DFT results

| formula | symmetry | system | method | remark | result |
|---|---|---|---|---|---|
| Lu2IClBr4 | P1 | - | rVV10 | doubtful | hole effective mass (harmonic mean over directions) 1.118 m_e |
| AlAgMg2Se4 | I-42m | +2.4% equibiaxial strain in (001), other strain components zero | DFT (PBEsol) | - | E(ε) − E(0) 9.883 meV per atom; half-trace of the in-plane stress tensor (compression negative) 2.498 GPa |
| Sc2MgSe4 | R3m | - | DFT (PBEsol) | - | hole effective mass (harmonic mean over directions) 0.416 m_e; shear modulus (VRH average) 13.00 GPa; E_Hill 36.30 GPa; stiffness matrix element C11 78.10 GPa; stiffness matrix element C12 60.66 GPa |
| Hg2Zn3S2Te3 | R3m | +1% biaxial strain in the (10-10) plane, other dimensions held | DFT (r2SCAN) | - | E(ε) − E(0) 2.021 meV per atom; half-trace of the in-plane stress tensor (compression negative) 1.163 GPa |
| Cu3Pd2Hg | P-3m1 | - | hybrid DFT (HSE06) | - | calculated bandgap 0.00 eV |
| Sc2HfPt2 | P-3m1 | - | DFT (r2SCAN) | - | calculated bandgap 0.00 eV |
| Sc6O | P-31m | - | DFT (r2SCAN) | - | phonon resistivity ρ_ph perpendicular to c at room temperature 144.2 μΩ-cm; ρ_c (phonon-limited, 300 K) 36.06 μΩ-cm; total EPC strength λ 0.498; mean free path of electrons at room temperature 1.858 nm |
| AlGa2La2As5 | I-4m2 | - | DFT (PBEsol) | without LO-TO splitting | highest-frequency Γ mode without LO–TO splitting 325 cm⁻¹ |
| AlGa6Sb7 | I-4m2 | - | PET-OMat-S (machine-learned potential) | - | shear modulus (VRH average) 29.61 GPa; E_Hill 73.17 GPa; stiffness matrix element C11 90.34 GPa; stiffness matrix element C12 15.98 GPa; stiffness matrix element C13 32.22 GPa; stiffness matrix element C33 73.59 GPa |
| RbTaSCl4 | C2 | -1% biaxial strain in the (010) plane | DFT (r2SCAN) | - | calculated bandgap 2.87 eV |
| ZrNa2F6 | P-62m | - | DFT (r2SCAN) | - | formation energy per atom -3.63 eV/atom |
| SnV4Te8 | F-43m | - | PBEsol+DMFT | - | maximum long-time d-shell magnetic moment in the paramagnetic phase 1.273 Bohr magnetons; instantaneous d-shell moment (maximum over sites) 2.255 Bohr magnetons; quasiparticle mass renormalization 2.830 |
| Ti2Si3C5 | P3m1 | - | DFT (PBEsol) | - | volume 11.3 Å^3/atom |
| Cs2SeI4 | I4/mmm | (001) plane strained biaxially by -2.4% | DD-RSH-CAM | - | calculated minimum direct energy gap 3.508 eV |
| alpha-PbO | - | under uniaxial strain of -1.5% in the [001] direction | r2SCAN+rVV10 | without LO-TO splitting | highest-frequency Γ mode without LO–TO splitting 416 cm⁻¹ |
| Zr6CN5 | R32 | lattice fixed to that of Nb6CN5 | DFT (PBEsol) | - | electron-phonon resistivity at 300 K 36.9 μΩ-cm |